When substitutional Se on the Cl site (Se_Cl) in Ag2ClF2 (#70) (1 of 6 replaced) is calculated with HSE06 (remark: doubtful: the cells may differ in a second way, such as a distortion that only some of them made, so their differences needn't come from the stated change), the mean density of states in a window of roughly ±0.4 eV centred on E_F is 0.320 states/eV per atom.

We ran AM05 on a neutral missing Ru atom (V_Ru) in RuFe2Ga (#216) (32-atom supercell) and found that its mean density of states in a window of roughly ±0.4 eV centred on E_F is 1.022 states/eV per atom, its spin polarization near the Fermi level is -16.37 %, its total spin magnetic moment of the cell is 42.74 μB and its largest local spin magnetic moment μ_spin is 2.718 μB.

We ran HSE06 on the (100) surface of BeZnS2 (Pmn21) (10.8 Å film) and found that its E_vac − E_VBM is 6.93 eV.

We ran optPBE-vdW on Zr2TiVN4(11-20) (#160) (t_film = 7.7 Å) and found that its electron work function is 3.46 eV.

When ZrTiN (#31) is calculated with r2SCAN, the volume per atom is 14.2 Å³ per atom.

We ran PET-OMat-S (machine-learned potential) on Pt substituting for Rh in V7Rh (Im-3m) (1 in 4) and found that its substitution energy E_sub is -0.36 eV.

When CdInPSe(11-20) (#160) (t_film = 4.2 Å) is calculated with r2SCAN, the E_surf is 0.44 J/m².

We ran PBEsol on InGaB2As4(010) (#1) (t_film = 7.4 Å) and found that its calculated bandgap is 0.47 eV.